Within r²SCAN+rVV10 with HSE06 band edges, LiCl(100) on a NaErS₂(101̄4) substrate (remark: 4f levels left out) is found to have a valence offset (film less substrate) of -2.38 eV and a conduction offset (film less substrate) of 2.38 eV.
Within r²SCAN+rVV10, monolayer ZrNCl on NbS2 is found to have a unrelaxed work of separation of 0.242 J/m², a spacing of 3.29 Å, a work function of the contact of 6.28 eV and a change of vacuum level on adding the sheet of -0.134 eV.
Within r²SCAN+rVV10 with HSE06 band edges, PtTeSe on MoSTe (remark: unreliable, as it has next to no gap; this method failed a lab check: barrier for holes) is found to have a hole barrier from the lower sheet into the upper of 0.670 eV.
a NiB(010)/SnO₂(110) junction was studied in r²SCAN+rVV10, where its shortest distance across equals 1.45 Å and its interface dipole equals -0.825 eV.
the NaTaₓSb₁₋ₓO₃ (x = 0.5)/PbTiO₃ heterojunction on a (001) NdGaO₃ substrate was studied in a dielectric-dependent hybrid + SOC (remark: this method failed a lab check: barrier for electrons), where its electron barrier from the first layer into the second equals -1.19 eV.
a cubic ZrO₂(110)/GdTaO₄(001) junction was studied in r²SCAN+rVV10, where its work of separation equals 1.98 J/m², its shortest distance across equals 1.92 Å and its interface dipole equals -1.07 eV.
GaP(110) on a Si₂N₂O(110) substrate was studied in r²SCAN+rVV10 with HSE06 band edges, where its valence offset (film less substrate) equals 1.95 eV and its conduction offset (film less substrate) equals -2.49 eV.
Within r²SCAN+rVV10 with HSE06 band edges, Ge(100) contacted by Os(101̄0) (remark: this method failed a lab check: a barrier's change between two metals on one substrate) is found to have an electron barrier of 0.516 eV and a hole barrier of 0.155 eV. Measurements on Os on Ge find a Schottky barrier for electrons of 0.4 eV (300 K, n-type, highest reported value).
ordered In₀.₈Ga₀.₂N(1 0 1) surface (P2₁) was studied in r²SCAN, where its surface energy equals 1.67 J/m2.
the Zr-ended SrZrO₃(010)/Zr(0001) interface was studied in r²SCAN+rVV10 with HSE06 band edges, where its electron barrier equals 1.03 eV.
Within r²SCAN+rVV10, a PdSb₂(100)/KH(100) junction (remark: this method failed a lab check: work of separation) is found to have a work of separation of 0.260 J/m².
MoO₃(100) on a Sr₂Ta₂O₇(010) substrate was studied in r²SCAN+rVV10 with HSE06 band edges, where its valence offset (film less substrate) equals -2.23 eV and its conduction offset (film less substrate) equals -3.38 eV.